First-principles data

Hf₂IrRhAs₂ [P-4m2] by r²SCAN0 (remark: doubtful: it includes the strain energy of another functional's geometry) -> mixing enthalpy with respect to F-43m HfRhAs and F-43m HfIrAs -1.053 meV/atom
AgCuAsO₄ [I-4], neutral copper-on-silver antisite defect (Cu_{Ag}), cell size N_atoms = 28 by r2SCAN -> theoretical E_LUMO − E_HOMO 0.000 eV